Simulation summary

Compound	Space group	Case	Theory	Remark	Result
FeRu2Sn	Fm-3m	(110) surface plane, 4.3-Å-thick slab	DFT-PBEsol	-	surface energy per unit area 1.91 J m-2
scandium aluminate	R3c	-	DFT-PBE	doubtful	average electron effective mass 2.84 m₀